- wurtzite aluminum nitride (space group P6₃mc), defect pair of a zirconium-for-aluminum substitution and hydrogen at an interstitial site, charge -1, spin 1/2, about Cs symmetry, nucleus: N with 4 Al at 1.83 to 1.92 Å, 3.63 Å from the atom with the most spin: r²SCAN on HSE06 geometries (remark: in a test radical the isotropic part was over 25% off the all-electron value) isotropic hyperfine parameter A_iso of ¹⁴N 12.0 MHz, axial part b of the ¹⁴N hyperfine interaction (A∥ = a_iso + 2b) 0.96 MHz
- wurtzite gallium nitride (space group P6₃mc), defect pair of a phosphorus-for-nitrogen substitution and beryllium at an interstitial site, charge +1, spin 1/2, about Cs symmetry, nucleus: N with 4 Ga at 1.93 to 1.95 Å, 2.89 Å from the atom with the most spin: r²SCAN on HSE06 geometries (remark: this charge is never the stable one; in a test radical the isotropic part was over 25% off the all-electron value) isotropic hyperfine parameter A_iso of ¹⁴N 49.1 MHz, axial part b of the ¹⁴N hyperfine interaction (A∥ = a_iso + 2b) 2.97 MHz